First-principles data

## SiS$_{2}$ [P2$_{1}$/c, #14], +1% (100) biaxial strain
revPBE+D3(BJ) results
ΔE vs. the undeformed cell: 1.180 meV/atom
average in-plane stress (tensile positive): 0.871 GPa

## GdScO$_{3}$ [Pnma, #62], +1% (001) biaxial strain
rigid-ion Morse (force field) results
ΔE vs. the undeformed cell: 2.248 meV/atom
average in-plane stress (tensile positive): 2.787 GPa

## ordered Mg$_{0.5}$Zn$_{0.5}$O [C2/m, #12], ε_[001] = +1%, uniaxial
PBEsol results
ΔE vs. the undeformed cell: 0.662 meV/atom
longitudinal stress in uniaxial tension (+) or compression (−): 2.409 GPa

## AgAlPt₃O₈ [R3m], biaxial ε∥ = -1%, (0001) plane
PBEsol results
ΔE vs. the undeformed cell: 2.364 meV/atom
average in-plane stress (tensile positive): -3.007 GPa

## CsW2O6 [Fd-3m], +3% biaxial strain in the (001) plane, other dimensions held
PBE results
ΔE vs. the undeformed cell: 23.09 meV/atom
average in-plane stress (tensile positive): 7.999 GPa

## ordered Sr$_{0.5}$Ca$_{0.5}$FeO$_{3}$ [P4/mmm, #123], +3% (100) biaxial strain
PBE results
remark: doubtful
ΔE vs. the undeformed cell: 14.11 meV/atom

## Ga$_{2}$Al$_{2}$SnO$_{8}$ [C2/m, #12], ε_[001] = +2%, uniaxial
PET-OMAD-S (machine-learned potential) results
ΔE vs. the undeformed cell: 3.179 meV/atom
longitudinal stress in uniaxial tension (+) or compression (−): 4.326 GPa

## Lu$_{4}$Ti$_{3}$O$_{12}$ [R$\bar{3}$, #148], ε$_{biax}$ = -3% in the (0001) plane, all other strains zero
SevenNet-0+D3(BJ) (machine-learned potential) results
ΔE vs. the undeformed cell: 33.75 meV/atom
average in-plane stress (tensile positive): -17.48 GPa

## CoAl [Cm, #8], +2% (010) biaxial strain
PBEsol results
remark: doubtful
ΔE vs. the undeformed cell: 8.817 meV/atom

## Pt$_{3}$Ni$_{3}$GeSi$_{2}$ [I$\bar{4}$m2, #119], ε$_{biax}$ = +1.5% in the (001) plane, all other strains zero
PET-OMat-S (machine-learned potential) results
ΔE vs. the undeformed cell: 7.488 meV/atom
average in-plane stress (tensile positive): 5.218 GPa

## GeBiSbTe4, sheet, -1% uniaxial strain in its plane, at right angles to a shortest lattice vector
PBE results
ΔE vs. the undeformed cell: 0.613 meV/atom
2D uniaxial stress σ (positive in tension): -0.782 N/m

## LaScBiAlO$_{6}$ [R3, #146], ε_[1$\bar{1}$00] = -3.6%, uniaxial
PET-OMAD-S (machine-learned potential) results
ΔE vs. the undeformed cell: 7.738 meV/atom
longitudinal stress in uniaxial tension (+) or compression (−): -5.666 GPa